Simulation summary

We ran DFT (PBEsol) on NiPtAg2Cu4 [P4/mmm] (biaxial ε∥ = -1.2%, (001) plane) and found that its density of states N(E) averaged over approximately EF ± 0.4 eV is 0.407 states/eV per atom, its energy relative to the unstrained structure is 1.188 meV per atom and its average in-plane stress (tensile positive) is -1.236 GPa.
When SrHfBi2Sb2 [Aem2] ((100) in-plane biaxial strain of +3%, no out-of-plane cell relaxation) is calculated with DFT (PBEsol), the density of states N(E) averaged over approximately EF ± 0.4 eV is 0.563 states/eV per atom and the average in-plane stress (tensile positive) is 3.511 GPa.
We ran r2SCAN meta-GGA on VO2 [I4/mmm] (-0.5% biaxial strain in the (100) plane) and found that its density of states N(E) averaged over approximately EF ± 0.4 eV is 0.316 states/eV per atom, its near-EF spin polarization is 97.61 %, its largest atomic spin magnetic moment is 1.047 μ_B, its energy relative to the unstrained structure is 0.073 meV per atom and its average in-plane stress (tensile positive) is -0.144 GPa.
We ran DFT (PBE) on Mn3SnO [R-3m] (lattice parameters set to Mn3SnC values) and found that its density of states N(E) averaged over approximately EF ± 0.4 eV is 0.797 states/eV per atom and its largest atomic spin magnetic moment is 2.276 μ_B.
We ran r2SCAN meta-GGA on NbTi2Mo3N6 [P3m1] and found that its density of states N(E) averaged over approximately EF ± 0.4 eV is 0.499 states/eV per atom.
When Ge5C [P-62m] ((0001) in-plane biaxial strain of +2%, no out-of-plane cell relaxation) is calculated with DFT-LDA, the density of states N(E) averaged over approximately EF ± 0.4 eV is 0.098 states/eV per atom.
We ran DFT (PBE) on PdNi2 [I4/mmm] (spin polarization neglected) (remark: doubtful) and found that its density of states N(E) averaged over approximately EF ± 0.4 eV is 2.045 states/eV per atom.
When TiPt7Si5Ge3 [Pm] (+2.25% uniaxial deformation along [100], cell otherwise fixed) is calculated with DFT (PBE), the density of states N(E) averaged over approximately EF ± 0.4 eV is 0.419 states/eV per atom.